Compound  Symmetry  System  Functional  Remark  Result
FeCoPdMn  Pmmm  -  LDA  -  DOS within ~0.2 eV of EF 1.046 states/eV per atom; mean Fermi velocity ⟨vF⟩ 2.759 10⁵ m/s; degree of spin polarisation around EF -53.06 %; maximum atom-resolved spin moment 3.293 μB
orthorhombic NiFeB2  Amm2  -  GGA-PBEsol  -  DOS within ~0.2 eV of EF 0.423 states/eV per atom; mean Fermi velocity ⟨vF⟩ 3.219 10⁵ m/s; degree of spin polarisation around EF 6.73 %; maximum atom-resolved spin moment 1.129 μB
MnP-type palladium monogermanide  -  -  GGA-PBEsol  -  DOS within ~0.2 eV of EF 0.281 states/eV per atom
hexagonal ZrHfN2  P-6m2  -  GGA-PBE  -  DOS within ~0.2 eV of EF 0.259 states/eV per atom
tetragonal BaNi2GePb  I4mm  -  WC  -  DOS within ~0.2 eV of EF 0.683 states/eV per atom
FeI2  -  sheet  r²SCAN  -  DOS within ~0.2 eV of EF 0.975 states/eV per atom; degree of spin polarisation around EF -100 %; maximum atom-resolved spin moment 3.519 μB
orthorhombic CuNi  Cmmm  -  GGA-PBE  doubtful  DOS within ~0.2 eV of EF 0.913 states/eV per atom
KBi2  Fd-3m  -  r2SCAN+rVV10  doubtful: the k-mesh, or the interpolation on it, may be too coarse  DOS within ~0.2 eV of EF 0.624 states/eV per atom
Pt3Al  Pm-3m  -  RPBE  -  DOS within ~0.2 eV of EF 0.671 states/eV per atom; mean Fermi velocity ⟨vF⟩ 3.880 10⁵ m/s
tetragonal InAl  P4/mmm  +4.5% axial strain in the [001] direction  r²SCAN  -  DOS within ~0.2 eV of EF 0.425 states/eV per atom; tension-positive uniaxial stress 1.426 GPa
orthorhombic MoW  Cmme  -  PW91  -  DOS within ~0.2 eV of EF 0.561 states/eV per atom; mean Fermi velocity ⟨vF⟩ 7.340 10⁵ m/s
MoTiN2  P4/mmm  -  RPBE  -  DOS within ~0.2 eV of EF 0.625 states/eV per atom; mean Fermi velocity ⟨vF⟩ 5.190 10⁵ m/s
beta-brass (ZnCu)  -  -  rVV10  -  DOS within ~0.2 eV of EF 0.254 states/eV per atom; mean Fermi velocity ⟨vF⟩ 12.83 10⁵ m/s
B2 LiAu  -  -  GGA-PBEsol  -  DOS within ~0.2 eV of EF 0.246 states/eV per atom; elastic constant C11 66.26 GPa; elastic constant C12 70.97 GPa; elastic constant C44 46.80 GPa
monoclinic Nb4TiCN4  C2/m  +2% axial strain in the [100] direction  LDA  -  DOS within ~0.2 eV of EF 0.418 states/eV per atom; total energy per atom referenced to zero strain 4.505 meV atom⁻¹; tension-positive uniaxial stress 6.797 GPa
HfMoN2  P-3m1  -  GGA-PBE  doubtful: the k-mesh, or the interpolation on it, may be too coarse  DOS within ~0.2 eV of EF 0.283 states/eV per atom; mean Fermi velocity ⟨vF⟩ 3.465 10⁵ m/s
trigonal Sn2AlAu  P-3m1  fixed AuInSn2 cell  GGA-PBEsol  -  DOS within ~0.2 eV of EF 0.397 states/eV per atom; mean Fermi velocity ⟨vF⟩ 9.396 10⁵ m/s
tetragonal Ru2GdGe2  I4/mmm  biaxially strained by +1% in the (001) plane, cell otherwise fixed  GGA-PBEsol  -  DOS within ~0.2 eV of EF 0.567 states/eV per atom; degree of spin polarisation around EF -7.86 %; maximum atom-resolved spin moment 6.801 μB; total energy per atom referenced to zero strain 3.155 meV atom⁻¹; mean in-plane stress (negative in compression) 3.136 GPa
tetragonal LiAgO  P4/mmm  -  r²SCAN  -  DOS within ~0.2 eV of EF 0.070 states/eV per atom
PbGeS2Se2  -  isolated sheet, fixed SnGeS2Se2 cell  PBE+D3(BJ)  -  DOS within ~0.2 eV of EF 0.296 states/eV per atom
SiSn  R-3m  -  r²SCAN  -  DOS within ~0.2 eV of EF 0.190 states/eV per atom; mean Fermi velocity ⟨vF⟩ 4.543 10⁵ m/s
WReS2Se2  P-6m2  +1.5% biaxial strain in the (0001) plane  optB88-vdW  -  DOS within ~0.2 eV of EF 0.579 states/eV per atom; mean in-plane stress (negative in compression) 2.155 GPa
KYAg8  C2/m  -4.5% biaxial strain in the (001) plane  r²SCAN  -  DOS within ~0.2 eV of EF 0.345 states/eV per atom
rock-salt ZrS  Fm-3m  -  GGA-PBEsol  -  DOS within ~0.2 eV of EF 0.623 states/eV per atom; mean Fermi velocity ⟨vF⟩ 8.241 10⁵ m/s